An O atom (bonded to 2 In and 1 Ga; 3.15 Å from the defect) at interstitial H (charge -1; as H on metal; nearest metals Ga at 1.6 Å, Zn at 2.4 Å, In at 2.7 Å, In at 3.3 Å and In at 3.3 Å) in amorphous oxide with a metal composition of In:Ga:Zn = 2:1:1 was studied in HSE06 on r2SCAN geometries (remark: such values missed their lab check; a learned potential made the glass; usually not the lowest form at this charge), where its quadrupole coupling C_Q of ¹⁷O equals 5.50 MHz.
Within LC-ωPBE, an N dangling bond bonded to three Ga, close to the interface of SiO₂ on polar GaN faces (1.0 Å into the GaN from interface 2, the N face, (000-1), of GaN against SiO2, total charge 0, reaction: N• + H2 → N-H + H) (remark: one path at one site in one model; not checked against measurements) is found to have an energy of the transition state relative to the neutral dangling bond alone and H2 in the gas of 1.31 eV and a reaction energy from separated reactants to separated products of -0.25 eV.
Within RPBE//rev-vdW-DF2, the conversion of adsorbed NbBr₅ and adsorbed SiH₃ into adsorbed NbBr₄ and adsorbed SiH₃Br on Si-terminated NbSi₂(10-12) (remark: the surface itself rearranges; the barrier may be too low, as DFT didn't follow the whole path) is found to have an activation barrier from the separately adsorbed reactants of 1.11 eV.
Within RPBE-D3//r2SCAN+rVV10, SiCl₄ adsorbed at a hydroxylated β-Ga₂O₃(010) surface with 5.8 singly coordinated and 5.8 bridging OH per nm² (coverage 0.73 per nm², reacted: split into SiCl3 (on O) and Cl (on Ga), 1 Si-Cl bond opened) (remark: not checked against measurements; other products may be lower) is found to have a reactive adsorption energy from the gas (negative if exothermic) of -1.47 eV.
Within PBEsol + non-self-consistent spin-orbit coupling on rescaled r2SCAN geometries, a free-standing 1.36 nm thick (110) film of MoSi2 in I4/mmm (6 atomic layers, 300 K, current along [1-1-1]) (remark: not checked against measurements) is found to have a ballistic conductance per width of 5.52 G₀/nm, a ballistic conductance per cross-sectional area of 0.315 ×10¹⁵ S/m², a ratio to the bulk's ballistic conductance per area of 2.03 and a ratio to the bulk's conductivity (at the same constant relaxation time) of 1.23.
The band of the rock of NH2 bonded to Al (6 modes per cell) on AlN(10-10), with one NH2 on each top Al and one H on each top N (0.9 nm² cell) was studied in rev-vdW-DF2, where its harmonic wavenumber (intensity-weighted mean) equals 726 cm-1.
Within ωB97M-V//r2SCAN+rVV10, trimethoxy(propyl)silane adsorbed on amorphous WO₃ with an OH density of 4.1 nm⁻², as a model of native W oxide (1.46 nm² supercell) (remark: not checked against measurements; one patch of a glass that a learned potential made) is found to have a molecular adsorption energy (negative if bound) of -1.26 eV.
Within LDA on r2SCAN+rVV10 geometries, a vacuum-separated ZrO₂ (010) slab containing 6 cation layers and constructed from the monoclinic structure (space group P21/c) (each face with 2 O exchanged for NH per 27 Å²) (remark: not checked against measurements) is found to have a surface energy (mean of both faces, relative to the crystal and free NH3 and H2O at 0 K) of 2.73 J/m2, an energy relative to the bulk monoclinic (P21/c) phase and free NH3 and H2O at 0 K of 759.7 meV per cation and an energy change from the bare film (per O replaced by NH, taking up NH3 and giving off H2O, negative if favorable) of 0.958 eV.
Within RPBE//r2SCAN+rVV10, the etch step *Ga + *OH + HBr(g) → *Ga-Br + H2O(g) (HBr turning OH into H2O) on GaN(10-10) with all top-layer Ga and N atoms singly terminated by OH and H, respectively (0.99 nm² surface cell) (remark: not checked against measurements; a higher saddle may lie on the way; the saddle covers only a later part of the step) is found to have an activation barrier (from the start of the path) of 0.38 eV, a transition-state energy (relative to the separated reactants) of 0.04 eV and an overall barrier (largest rise from any state to a later one, desorption included) of 0.38 eV.
Within CCSD(T)//ωB97X-D3(BJ), the gas-phase reaction RuO4 + Si(OSiH3)3 → RuO3 + Si(O)(OSiH3)3 (second reactant: a molecular model of an E′ centre, which is a threefold Si with an unpaired electron; surface modeled: silica) (remark: not checked against measurements; the pair has a much lower bound form, so the molecule may stay on the site instead) is found to have a reaction enthalpy at 298 K of -115.2 kJ/mol.
A Zn atom (bonded to 5 O; to 4 O without the defect; 3.53 Å from the defect) at interstitial H (charge -1; as a hydroxyl; nearest metals Zn at 2.5 Å, Ga at 2.6 Å, Zn at 2.6 Å, Zn at 2.6 Å and Zn at 2.6 Å) in amorphous gallium zinc oxide with an atomic Ga:Zn ratio of 1:1 was studied in r²SCAN (remark: such values missed their lab check; a learned potential made the glass; it may ionize in a larger cell; metals trap two of the electrons, and in HSE06 such forms are almost never as stable as charge +1; includes a lasting rearrangement of the glass), where its quadrupole coupling C_Q of ⁶⁷Zn equals 14.5 MHz and its field-gradient asymmetry η equals 0.85.
A Zn atom (bonded to 5 O; 3.47 Å from the defect) at an O vacancy (charge +2; the missing O was bonded to 2 Ga and 1 Zn; nearest metals Zn at 2.2 Å, Ga at 2.3 Å, Ga at 2.6 Å, Zn at 3.3 Å and Zn at 3.5 Å) in amorphous In-Ga-Zn oxide (In:Ga:Zn = 1:2:1) was studied in LAK on r2SCAN geometries (remark: such values missed their lab check; a learned potential made the glass), where its quadrupole coupling C_Q of ⁶⁷Zn equals 16.1 MHz.
Within ωB97M-V without VV10//ωB97X-D3(BJ), gaseous ZrI (name: zirconium monoiodide) (remark: not checked against measurements; a ground state's spin is unsure) is found to have a mean static electronic polarizability of 20.6 Å³.
a vacancy of O at the 180° domain wall on (010) in polar orthorhombic (Pca21) Hf0.5Zr0.5O2 (with the tetragonal pattern kept and the polar layers in register, cations ordered in planes that alternate along c, at +1% biaxial strain across the polar axis, charge 0, defect at (0.25, 0.75, 0.25) of the non-polar parent's cell, 3-fold O site, one defect per 53 Å² of wall) was studied in r2SCAN on r2SCAN+rVV10 geometries (remark: not checked against measurements), where its binding energy to the wall (positive if they attract) equals 0.068 eV and its size of its energy difference between the two domains equals 0.020 eV.
A complex of sulfur on the oxygen site and nitrogen on the oxygen site in quartz (SiO₂) in #154 (charge 0, C1 symmetry, atom: the defect's N, with 2 Si as neighbours) was studied in r²SCAN, where its single-atom (Einstein) wavenumber (stiffest axis, with all other atoms held) equals 1009 cm-1, its single-atom (Einstein) wavenumber (middle axis, with all other atoms held) equals 464 cm-1 and its single-atom (Einstein) wavenumber (softest axis, with all other atoms held) equals 321 cm-1.
The reaction [C5H9O2]* + Hf(NMe2)4 → NMe2* + [C5H9O2]Hf(NMe2)3* (Hf(NMe2)4 = tetrakis(dimethylamido)hafnium) at a full inhibitor layer of pivalic acid (bound by tBuCOOH → C5H9O2* + ½ H2; 3.4 per nm²), less one molecule per cell, on clean Cu(111) (supercell area 1.48 nm², p_gas = 10 Pa) was studied in transition-state theory on r2SCAN+rVV10 (remark: not checked against measurements; a product has no bond to the surface, and might desorb; an unconfirmed saddle; the product can fall back, so it assumes a further step that takes 1 s; with estimated vibrations), where its log10 of the net rate per site in s⁻¹, ignoring competing reactions (150 °C) equals -6.4, its log10 of the net rate per site in s⁻¹, ignoring competing reactions (250 °C) equals -4.5 and its log10 of the net rate per site in s⁻¹, ignoring competing reactions (350 °C) equals -6.4.